rhombohedral Na$_2$TlBiI$_6$ (space group R3); DFT (PBEsol); theoretical largest spacing between adjacent energy levels near the Fermi level: 2.038 eV; theoretical occupied-unoccupied gap: 2.038 eV